Formula  Space group  Method  Calculated E_g [eV]  lab value
Zn3BeS4  R3m  G0W0 with spin-orbit coupling  4.2  -
O32 Pb7 Ti12 Zn1  Cm  HSE06+D3  2.9  -
K1 Li1 Te1  P4/nmm  HSE06  3.4  -
Hg1 Mg1 P4 Si2  I-4  evGW0  2.4  -
NpNbO4  C2/c  HSE06  1.7  -
Ca3 Ga2 O6  I4/mmm  G0W0 with spin-orbit coupling  4.0  -
zinc-blende ZnS  -  HSE06  3.3  band gap = 3.68 eV (cubic, 298 K)
As1 Ru1 Ti1  Ima2  r2SCAN  0.0  -
Ba2 Cl1 Cu1 O2  R-3m  HSE06  3.9  -
BaSr8Ca18O27  R-3m  r2SCAN  3.8  -
Au1 Br3 Tl1  Cmc2_1  HSE06+D3  0.0  -
Mg2 N2 Sr1  P-3m1  DD-RSH-CAM with spin-orbit coupling  3.3  -
RbUCl6  R-3  HSE06  3.7  -
CsVO3  Pbcm  HSE06  4.7  optical gap = 3.4 eV (approximate absorption edge)
Ag2 Hg1 Se4 Si1  I-4  HSE06+D3  1.4  -
bismuth copper selenium oxide  P4/nmm  HSE06  1.1  band gap = 0.82 eV (ZrSiCuAs type)
Ag1 Ga1 Se3 Zn1  Cm  HSE06 with spin-orbit coupling  1.1  -
Hf3 La4 O12  R-3  HSE06  5.9  -
Ba15 P48 W1  P1  HSE06  1.0  -
cubic perovskite strontium hafnium oxide  -  r2SCAN  4.4  band gap = 6.1 eV (cubic perovskite)
CsGaTe2  C2/c  HSE06  2.1  -
Bi2MgO6  P42/mnm  HSE06  1.1  band gap = 1.61 eV (trirutile)
pyrite-type magnesium ditelluride  Pa-3  HSE06  1.8  -
Cu2 Te2 Tl1  I4/mmm  r²SCAN+rVV10  0.0  -